{"compound": "Au2ZnIn", "space_group": "P4mm", "method": "r2SCAN", "average volume per atom [A^3/atom]": 18.5}
{"compound": "ScNi15Ge4", "space_group": "P4/mmm", "method": "r2SCAN", "average volume per atom [A^3/atom]": 11.3}
{"compound": "BiPt2Pd", "space_group": "Imma, orthorhombic", "method": "r2SCAN", "average volume per atom [A^3/atom]": 17.9}
{"compound": "Ti3BBi", "space_group": "P63/mmc", "method": "r2SCAN", "average volume per atom [A^3/atom]": 16.2}
{"compound": "In4Ni2CaSr", "space_group": "Amm2, orthorhombic", "method": "r2SCAN", "average volume per atom [A^3/atom]": 22.3}
{"compound": "LaPoBr", "space_group": "Pnma, orthorhombic", "method": "r2SCAN+rVV10", "average volume per atom [A^3/atom]": 31.5}
{"compound": "BaCrS3", "space_group": "Cm", "method": "r2SCAN", "average volume per atom [A^3/atom]": 22.3}
{"compound": "FeMn2Si", "space_group": "Pmmm, orthorhombic", "method": "r2SCAN", "average volume per atom [A^3/atom]": 12.1}
{"compound": "Ga4Mg2Y", "space_group": "C2/c, monoclinic", "method": "r2SCAN", "average volume per atom [A^3/atom]": 20.0}
{"compound": "Sc4SiSb", "space_group": "C2/c, monoclinic", "method": "r2SCAN", "average volume per atom [A^3/atom]": 21.8}
{"compound": "GaIn5Sr6", "space_group": "Cmmm, orthorhombic", "method": "r2SCAN", "average volume per atom [A^3/atom]": 32.7}
{"compound": "Au2AgCu", "space_group": "P4/mmm, tetragonal", "method": "r2SCAN", "average volume per atom [A^3/atom]": 15.9}
{"compound": "Sc3NTe3", "space_group": "P21/c", "method": "r2SCAN", "average volume per atom [A^3/atom]": 24.3}
{"compound": "VAg2KCl6", "space_group": "R3, rhombohedral", "method": "r2SCAN+U+rVV10", "average volume per atom [A^3/atom]": 24.5}
{"compound": "Pt2PdRhBa8", "space_group": "Cmmm, orthorhombic", "method": "r2SCAN", "average volume per atom [A^3/atom]": 43.2}
{"compound": "GaRbAs2O7", "space_group": "P-1, triclinic", "method": "r2SCAN", "average volume per atom [A^3/atom]": 14.4}